According to PBE, a (001)-oriented face-centered cubic magnesium surface (15.8 Å film) has a surface energy of 0.73 J/m2. When Mg (P63/mmc) is measured, the mean surface energy is 0.79 J/m².

At the r2SCAN level, the (010) surface of TiSiO4 (Pmn21) (9.0 Å film) (remark: doubtful: it includes the strain energy of another functional's geometry) shows a surface energy of 0.87 J/m2.

At the PBE level, a (110)-oriented tetragonal tungsten disilicide surface (I4/mmm) (6.9 Å film) shows a surface energy of 2.26 J/m2.

According to PET-MAD-S 1.6 (machine-learned potential), a (100)-oriented TiVGe$_2$ surface (Imm2) (8.0 Å film) has a surface energy of 1.77 J/m2.

At the PBE level, a (100)-oriented HfTiN surface (Pmn2$_1$) (6.3 Å film) shows a surface energy of 2.37 J/m2.

At the r2SCAN+rVV10 level, a (110)-oriented rock-salt barium telluride surface (Fm$\bar{3}$m) (12.5 Å film) (remark: doubtful: it includes the strain energy of another functional's geometry) shows a surface energy of 0.66 J/m2.

According to LDA, a (110)-oriented OsRuAl$_4$ surface (C2/m) (8.8 Å film) (remark: doubtful: it includes the strain energy of another functional's geometry) has a surface energy of 2.61 J/m2.

According to MACE-MPA-0 (machine-learned potential), a (010)-oriented Ba$_3$Al$_2$Si$_2$ surface (Immm) (10.0 Å film) has a surface energy of 0.58 J/m2.

At the LDA level, a (100)-oriented TiCoNiSi$_6$ surface (I4mm) (3.6 Å film) shows a surface energy of 1.69 J/m2.

According to PBE, a (11$\bar{2}$0)-oriented ordered KCl$_{0.5}$Br$_{0.5}$ surface (R$\bar{3}$m) (4.5 Å film) (remark: doubtful: it includes the strain energy of another functional's geometry) has a surface energy of 0.21 J/m2.

At the PET-OMat-S (machine-learned potential) level, a (010)-oriented Ta$_2$W$_3$ surface (Fmmm) (6.8 Å film) shows a surface energy of 2.88 J/m2.

At the r2SCAN level, a (10$\bar{1}$1)-oriented nickel subsulfide surface (R32) (12.2 Å film) (remark: doubtful: it includes the strain energy of another functional's geometry) shows a surface energy of 0.83 J/m2.

According to MACE-MPA-0 (machine-learned potential), a (100)-oriented tetrapalladium sulfide surface (P$\bar{4}$2$_1$c) (7.6 Å film) has a surface energy of 1.27 J/m2.

According to r2SCAN, a (001)-oriented rock-salt lead sulfide surface (15.0 Å film) has a surface energy of 0.27 J/m2.

At the LDA level, a (111)-oriented YSn$_3$ surface (Pm$\bar{3}$m) (10.6 Å film) shows a surface energy of 0.59 J/m2.

At the PBE level, a (11$\bar{2}$0)-oriented PbCdSSe surface (R3m) (4.2 Å film) (remark: doubtful: it includes the strain energy of another functional's geometry) shows a surface energy of 0.21 J/m2.

According to PBE, a (10$\bar{1}$0)-oriented Cu$_2$InAlO$_4$ surface (P$\bar{3}$m1) (5.4 Å film) has a surface energy of 0.52 J/m2.

According to SevenNet-0 (machine-learned potential), the (100) surface of Ni2GaSb (Pmn21) (7.3 Å film) has a surface energy of 1.05 J/m2.

According to MACE-MPA-0 (machine-learned potential), a (001)-oriented Fe$_2$Mn surface (I4/mmm) (15.9 Å film) has a surface energy of 2.75 J/m2.

According to PBE, the (11-20) surface of InGa2SbAs2 (P3m1) (10.7 Å film) has a surface energy of 0.43 J/m2.

At the r2SCAN+SOC level, a (001)-oriented face-centered cubic palladium surface (17.6 Å film) shows a surface energy of 1.75 J/m2. As measured, Pd (fcc, Fm-3m) has a mean surface energy of 2.1 J/m².

At the PBEsol level, the (11-20) surface of trigonal BaSi2 (P-3m1) (8.1 Å film) shows a surface energy of 0.59 J/m2.

At the LDA level, a (111)-oriented L12 TiPt$_3$ surface (Pm$\bar{3}$m) (9.0 Å film) (remark: doubtful: it includes the strain energy of another functional's geometry) shows a surface energy of 2.18 J/m2.

According to PBEsol, a (110)-oriented WGeSi surface (I4mm) (9.2 Å film) has a surface energy of 2.22 J/m2.